First-principles data

GGA-PBEsol gives the twin boundary on (44-83) in WC-type TaN (remark: not checked against measurements; a lower structure may exist; may not be converged; the cut leaves faces that lie above the crystal's plain ones) a separation energy of 4.45 J/m2.

HSE predicts that F on O's site next to Si on Y's site in cubic Y2O3 (space group Ia-3) (in its lowest form at each charge) (remark: its two charges lie on unlike sites or axes; not checked against measurements) has a (0/2+) level relative to the valence band maximum of 4.32 eV, a dε(+2/0)/dP, referenced to the VBM of 28 meV/GPa and a shift per unit pressure of the (+2/0) trap depth measured from the conduction band edge, EC − ET of 1 meV/GPa.

r²SCAN predicts that a Zn atom (bonded to 5 O; to 4 O without the defect; 2.48 Å from the defect) at an O vacancy with one H 2.5 Å away (charge +1; as H on metal; the missing O was bonded to 3 Ga; the metals nearest to the vacant site are Ga at 1.8 Å, Ga at 2.2 Å, Ga at 2.3 Å, Zn at 2.8 Å and Ga at 3.1 Å) in amorphous In-Ga-Zn oxide (In:Ga:Zn = 1:4:1) (remark: not checked against measurements; a learned potential made the glass; without the cell's charged background, about 0.2 eV higher per unit of positive charge; with the core hole its sign may differ) has a Zn 1s binding energy shift without final-state effects, relative to the Zn average in the defect-free film of -0.13 eV and an initial-state contribution to the Zn 1s binding energy shift, referenced to the same atom with no defect present of -0.31 eV.

rev-vdW-DF2 predicts that solid Re(Me)4O (molecular crystal, space group C2/c, Z = 2 in the primitive cell) (remark: this method missed its lab check on differences between like compounds) has a zero-point energy difference (gas − solid) of -4.0 kJ mol⁻¹.

PBEsol on rescaled r2SCAN geometries predicts that a free-standing (100) slab, 1.95 nm thick, of TiSi (titanium silicide) (space group No. 62) (24-atomic-layer slab, Ti-terminated on both sides, unrelaxed spacing of 0.86 Å to the subsurface Si layer) (remark: not checked against measurements) has a formation energy per atom relative to the parent bulk crystal at 0 K of 0.244 eV/atom and a (E − E_bulk)/A at 0 K (A the nominal surface area) of 2.62 J/m2.

r²SCAN gives interstitial H in amorphous In-Mg-Zn oxide (In:Mg:Zn = 3:1:2) (remark: a learned potential made the glass; probably too shallow; leaves out levels buried in the valence band) a SD over sites of the filled KS level of H, q = -1 of 0.12 eV.

HSE gives a Si dangling bond (backed by two Si and one O) near the interface of Al2O3 on Si(001) (0.6 Å into the Si from interface 1, the upper (001) face of Si against Al2O3, total charge 0, reaction: among the atoms of Si-H + HCl, a step that breaks Si-H and O-H and forms Si-Cl, Al-O and H-H) (remark: one path at one site in one model; the products have a lower arrangement; not checked against measurements) a total-energy change from initial to final state of 0.56 eV.

r2SCAN+rVV10 predicts that a single Si adatom on Os(0001) has a d_min(adatom–Os) at the saddle point of the lowest-energy hopping path of 2.35 Å, a transition-state height above the clean surface's topmost atom, for the lowest-barrier hop of 1.87 Å, a Bader charge at the saddle point for the most favorable hop of 0.70 e and a magnitude of the adatom's Hirshfeld magnetic moment (spin only) at the easiest hop's transition state of 0.00 Bohr magnetons.

HSE06 + a hydrogenic model with r2SCAN's band mass predicts that K_i in galena (PbS) (space group No. 225) (remark: a lower state may be missing; spin-orbit coupling matters here, and is left out; this method missed its lab check) has a (0/+) level relative to the valence band maximum of 0.80 eV and a donor ionization energy (0/+) of 0.00 eV.

LAK on r2SCAN geometries predicts that an O atom (neighbours Ga at 1.88 Å (which has 3 O), Ga at 1.90 Å (4 O), Ga at 1.95 Å (4 O); 2.96 Å from the defect) at an O vacancy with one H 2.2 Å away (charge 0; as H on metal; the missing O was bonded to 2 In and 1 Ga; the metals nearest to the vacant site are Ga at 1.7 Å, In at 2.0 Å, In at 2.4 Å, Ga at 3.4 Å and Zn at 3.5 Å) in non-crystalline In–Ga–Zn oxide with [In]:[Ga]:[Zn] = 3:1:2 (remark: not checked against measurements; a learned potential made the glass; this form is never the stable one in HSE06) has a ¹⁷O Fermi contact term of -47.7 MHz, a principal ¹⁷O HFCC (smallest in magnitude) of -38.7 MHz, a ¹⁷O hyperfine principal value (intermediate in magnitude) of -39.2 MHz and a largest-magnitude principal value of the ¹⁷O hyperfine tensor of -65.1 MHz.

BEEF-vdW on rev-vdW-DF2 geometries gives an ordered monolayer of the thiol C12H26S (R-SH → RS* + ½ H2, R = dodecyl) on bare TiC(100) (4.29 molecules per nm², 2 per cell) (remark: not checked against measurements) a reaction energy per molecule relative to the uncoated surface and gas-phase molecules (negative = favorable) of -0.92 eV and a work function of the bare surface of 4.65 eV.

HSE predicts that S_O in β-Ga2O3 (space group No. 12) (at the O site with 3 Ga neighbors (average distance 1.91 Å), spin moment 1 μB in the +1 charge state and 0 μB in the 0 charge state) (remark: one charge is never the lowest (negative U); such energies were too low in their lab check) has a vertical emission energy for radiative capture of an electron by the defect in charge state +1 of 1.97 eV and a vertical defect-to-conduction-band transition energy, initial charge 0 of 4.04 eV.

ωB97M-V/SMD//B3LYP-D4 predicts that the aqueous cleavage of the Si-O bond of Si(OH)3-OPO(OH)2 (a cluster model of phosphosilicate glass) by HF2⁻ with NH4⁺ (3 extra explicit H2O, [preassociated etchant] = 1 M, associative mechanism) (remark: this method missed its lab check) has an activation free energy at 25 °C (largest rise from the reactants or any earlier minimum) of 33.4 kJ mol⁻¹ and a log10 of the Eyring rate constant per bond (s⁻¹) at 25 °C and 1 M preassociated etchant of 6.9.

DD-RSH-CAM predicts that Pd_Al in ordered Ga0.75Al0.25P (space group No. 215) (atomically ordered alloy) has a d_min(Pd–P), q = +1 of 2.30 Å, a palladium displacement from the lattice site in the +1 charge state of 0.25 Å, a d_min(Pd–P), q = -1 of 2.35 Å, a palladium displacement from the lattice site in the -1 charge state of 0.17 Å, a d_min(Pd–P), q = -2 of 2.34 Å and a palladium displacement from the lattice site in the -2 charge state of 0.01 Å.

r2SCAN+rVV10 gives the reaction W-O + H2 → W-H + H-O of one molecule with one W-O bond in a-WO3 (at a typical 1.69 Å W–O bond, attacked W bonded to 5 O, leaving O bonded to 1 W) (remark: not checked against measurements; a learned potential made the glass; its cells are open ones, with large voids; the search is unsure in glasses with a metal) a reactant complex energy with respect to the isolated molecule and the empty glass of -0.08 eV.

r2SCAN ΔSCF on HSE06 geometries predicts that an O atom (bonded to 1 Si at 1.75 Å and 2 Hf at 2.09 to 2.17 Å; 1.9 Å from the defect's centre; 1.2 Å into the amorphous HfSiO4 from the interface) at an O vacancy (charge +2; 2.8 Å into the amorphous HfSiO4 from the interface) in a stack of Si(001) with an overlayer of HfSiO4 (remark: atoms' shifts narrowly missed their lab check; one small model of the interface; a final state kept from drawing electrons into an empty level) has an O 1s core-electron binding energy shift (ΔCEBE), zeroed at the interior average of the amorphous HfSiO4 film without the defect of 1.29 eV.